First-principles data

At the DFT-HSE06 level, ScRhAu2 (P4/mmm, #123) (-3% uniaxial strain along [110]) shows a computed electronic band gap of 0.00 eV.
At the PBEsol+D3 level, titanite-type CaAlSiO4F shows a computed electronic band gap of 5.42 eV.
At the rVV10 level, GeBi2Te4 (R-3m, #166) (-0.75% uniaxial strain along [1-100]) shows a computed electronic band gap of 0.51 eV. When unstrained GeBi2Te4 (R-3m) is measured, the band gap is 0.18 eV.
According to mBEEF, GaBAs2 (R3m, #160) (-0.5% biaxial strain in the (10-10) plane) has a computed electronic band gap of 0.81 eV.
At the HISS level, AlPGeS (P3m1, #156) shows a computed electronic band gap of 1.79 eV.
At the DFT-HSE06 level, CuGaSe2 (P3m1, #156) (on the lattice of CuInSe2) shows a computed electronic band gap of 0.00 eV. In the lab, unstrained CuGaSe2 (I-42d) shows a band gap of 1.68 eV (bulk).
According to TASK, Y5GaN6 (P2/m, #10) (on the lattice of Sc5GaN6) has a computed electronic band gap of 0.69 eV.
At the DFT-HSE06 level, NaLaVO4 (P4/nmm, #129) (-2.25% uniaxial strain along [001]) (remark: not the ground state) shows a computed electronic band gap of 2.45 eV.
At the PBEsol0 level, Al7P6As (R3m, #160) shows a computed electronic band gap of 2.55 eV.
According to DFT-HSE06, ZrRhSb (F-43m) (on the lattice of NbRhSb) has a computed electronic band gap of 1.66 eV.
At the PBEsol+SOC level, Cr3FeAl4 (P4/mmm, #123) (remark: not the ground state) shows a computed electronic band gap of 0.00 eV.
At the TASK level, NaAcSbH (P-6m2, #187) (-1% uniaxial strain along [0001]) shows a computed electronic band gap of 1.48 eV.